In$_{4}$P$_{2}$AsSb [No. 115], under biaxial strain of +1.5% in the (001) plane by r2SCAN meta-GGA → energy difference ΔE with respect to the unstrained lattice 3.108 meV/atom, mean biaxial stress (tension positive) 1.153 GPa
LuKS$_{2}$ [No. 166], +3% (10-10) biaxial strain, out-of-plane dimension fixed by r2SCAN meta-GGA → energy difference ΔE with respect to the unstrained lattice 15.43 meV/atom, mean biaxial stress (tension positive) 3.104 GPa
GaInPAs [No. 156], under biaxial strain of -2.4% in the (0001) plane by PBEsol+D3 → energy difference ΔE with respect to the unstrained lattice 13.18 meV/atom, mean biaxial stress (tension positive) -3.792 GPa
Al$_{3}$GaPSbAs$_{2}$ [No. 38], under biaxial strain of +2.4% in the (001) plane by SevenNet-0+D3(BJ) (machine-learned potential) → energy difference ΔE with respect to the unstrained lattice 6.996 meV/atom, mean biaxial stress (tension positive) 1.995 GPa
ordered Mg$_{0.25}$Zn$_{0.75}$S [No. 156], under biaxial strain of +1.5% in the (0001) plane by DFT (PBE) → energy difference ΔE with respect to the unstrained lattice 3.377 meV/atom, mean biaxial stress (tension positive) 1.695 GPa
ordered Sr$_{0.5}$Ca$_{0.5}$F$_{2}$ [No. 166], +3% (0001) biaxial strain, out-of-plane dimension fixed by DFT (PBEsol) → energy difference ΔE with respect to the unstrained lattice 13.30 meV/atom, mean biaxial stress (tension positive) 4.568 GPa
Cd$_{2}$MgSTe$_{2}$ [No. 44], under biaxial strain of +3% in the (100) plane by DFT (PBE) → energy difference ΔE with respect to the unstrained lattice 10.56 meV/atom, mean biaxial stress (tension positive) 1.864 GPa
spinel Ni$_{2}$CoS$_{4}$ [No. 227], under biaxial strain of -2.4% in the (001) plane by PET-OMAD-S (machine-learned potential) → energy difference ΔE with respect to the unstrained lattice 15.35 meV/atom, mean biaxial stress (tension positive) -6.884 GPa
GeSiCSn [No. 156], -0.8% [11-20] uniaxial strain by PET-OMat-S (machine-learned potential) → energy difference ΔE with respect to the unstrained lattice 0.515 meV/atom, uniaxial stress (tension positive) -1.146 GPa
ordered Ge$_{0.625}$Si$_{0.375}$ [No. 25], -1.5% [100] uniaxial strain by GFN1-xTB (tight binding) → energy difference ΔE with respect to the unstrained lattice 1.725 meV/atom, uniaxial stress (tension positive) -1.601 GPa
breithauptite (NiSb) [No. 194], under biaxial strain of -0.75% in the (0001) plane by PET-OMat-S (machine-learned potential) → energy difference ΔE with respect to the unstrained lattice 0.751 meV/atom, mean biaxial stress (tension positive) -0.941 GPa
MoWS$_{2}$Se$_{2}$ [No. 156], under biaxial strain of -2% in the (0001) plane by PET-OMat-S+D3(BJ) (machine-learned potential) → energy difference ΔE with respect to the unstrained lattice 11.60 meV/atom, mean biaxial stress (tension positive) -5.160 GPa
gamma-GaSe, under biaxial strain of +1.5% in the (0001) plane by MACE-MPA-0+D3(BJ) (machine-learned potential) → energy difference ΔE with respect to the unstrained lattice 3.586 meV/atom, mean biaxial stress (tension positive) 1.513 GPa
Sb$_{4}$Ga$_{2}$Se$_{6}$Te$_{3}$, 2D sheet, +4% equibiaxial in-plane strain by DFT (PBE) → energy difference ΔE with respect to the unstrained lattice 9.068 meV/atom, average in-plane stress (tensile positive) 1.313 N/m
Cs2MgH2F2 [I4/mmm], +1.5% uniaxial strain along [001] by DFT-LDA → energy difference ΔE with respect to the unstrained lattice 0.510 meV/atom, uniaxial stress (tension positive) 0.578 GPa
ZrSe$_{2}$ [No. 164], -1.5% [11-20] uniaxial strain by DFT-LDA → energy difference ΔE with respect to the unstrained lattice 1.968 meV/atom, uniaxial stress (tension positive) -1.741 GPa
ordered Ga$_{0.2}$Al$_{0.8}$As [No. 44], +0.5% [001] uniaxial strain by PET-MAD-S 1.6+D3(BJ) (machine-learned potential) → energy difference ΔE with respect to the unstrained lattice 0.129 meV/atom, uniaxial stress (tension positive) 0.361 GPa
Ti₂CaBaO₆ [Imm2], -1% biaxial strain in the (100) plane by CHGNet 0.3.0 (machine-learned potential) → energy difference ΔE with respect to the unstrained lattice 1.997 meV/atom, mean biaxial stress (tension positive) -2.475 GPa
Al$_{2}$InP$_{3}$ [No. 25], +3% [010] uniaxial strain by DFT (PBE) → energy difference ΔE with respect to the unstrained lattice 6.641 meV/atom, uniaxial stress (tension positive) 3.129 GPa
2H-WSe$_{2}$, under biaxial strain of +3% in the (0001) plane by PET-OMAD-S+D3(BJ) (machine-learned potential) → energy difference ΔE with respect to the unstrained lattice 25.84 meV/atom, mean biaxial stress (tension positive) 6.968 GPa
NbVBa$_{2}$O$_{6}$ [No. 123], +1.5% [001] uniaxial strain by MACE-MPA-0 (machine-learned potential) → energy difference ΔE with respect to the unstrained lattice 1.272 meV/atom, uniaxial stress (tension positive) 1.957 GPa
Sn$_{4}$GeSeTe$_{4}$ [No. 160], under biaxial strain of +2.4% in the (0001) plane by PET-OMAD-S (machine-learned potential) → energy difference ΔE with respect to the unstrained lattice 4.845 meV/atom, mean biaxial stress (tension positive) 1.095 GPa
hexagonal GaN, +3% (0001) biaxial strain, out-of-plane dimension fixed by PET-OMAD-S (machine-learned potential) → energy difference ΔE with respect to the unstrained lattice 26.74 meV/atom, mean biaxial stress (tension positive) 11.69 GPa
AgK$_{5}$S$_{3}$ [No. 189], +1.5% (0001) biaxial strain, out-of-plane dimension fixed by DFT (PBE) → energy difference ΔE with respect to the unstrained lattice 1.578 meV/atom, mean biaxial stress (tension positive) 0.764 GPa
PdSeS [No. 14], -1% [001] uniaxial strain by rVV10 → energy difference ΔE with respect to the unstrained lattice 0.122 meV/atom, uniaxial stress (tension positive) -0.174 GPa
LuLaO$_{3}$ [No. 156], [11-20] axis strained by +1.5%, remaining dimensions unchanged by DFT (PBE) → energy difference ΔE with respect to the unstrained lattice 1.861 meV/atom, uniaxial stress (tension positive) 2.962 GPa
alpha-AlNaO$_{2}$, under biaxial strain of -1.2% in the (0001) plane by PET-OMat-S (machine-learned potential) → energy difference ΔE with respect to the unstrained lattice 3.509 meV/atom, mean biaxial stress (tension positive) -4.896 GPa
HfSnS2Se2 [Pm], -1% uniaxial strain along [001] by PET-OMAD-S+D3(BJ) (machine-learned potential) → energy difference ΔE with respect to the unstrained lattice 0.674 meV/atom, uniaxial stress (tension positive) -0.967 GPa
SnZnPbSe$_{4}$ [No. 82], +2% [001] uniaxial strain by DFT (PBEsol) → energy difference ΔE with respect to the unstrained lattice 0.726 meV/atom, uniaxial stress (tension positive) 0.431 GPa
ordered W$_{0.5}$Mo$_{0.5}$Co$_{3}$ [No. 187], +1.6% (11-20) biaxial strain, out-of-plane dimension fixed by PET-OMat-S (machine-learned potential) → energy difference ΔE with respect to the unstrained lattice 9.784 meV/atom, mean biaxial stress (tension positive) 8.245 GPa
MoSSe [No. 187], under biaxial strain of +3% in the (0001) plane by vdW-DF-C09 → energy difference ΔE with respect to the unstrained lattice 24.79 meV/atom, mean biaxial stress (tension positive) 6.696 GPa
cubic perovskite NbSrO$_{3}$, under biaxial strain of +1.2% in the (001) plane by AM05 (remark: doubtful: it includes the strain energy of another functional's geometry) → energy difference ΔE with respect to the unstrained lattice 11.49 meV/atom